compound & case & method & remark & result \\
\hline
amorphous In-Ga oxide (In:Ga = 3:1) & In atom (bonded to 6 O at 2.12 to 2.37 Å), defect-free, quenched sample 8 & r2SCAN with semicore states & such values missed their lab check, which had only other elements; a learned potential made the glass & quadrupole coupling C_Q of ¹¹⁵In -145 MHz \\
Nb-doped α-Ga$_2$O$_3$ (space group R-3c), 1.56% Nb on the Ga sublattice, 6.5×10²⁰ cm⁻³ & periodic dopants in charge state q = 0, undoped lattice parameters from r2SCAN, w/o SOC & TASK on r2SCAN geometries & not checked against measurements & dopant scattering potential for electrons (rms matrix element times cell volume, between states 0.59 Å⁻¹ apart and 1.04 eV from the band edge) 36 eV Å³ \\